First-principles data

With r²SCAN+rVV10, we obtain for SrHoInBr<sub>6</sub> (space group P-31c) a hole mass (in the ab plane) of 0.77 m_e and a hole mass (along c) of 0.76 m_e.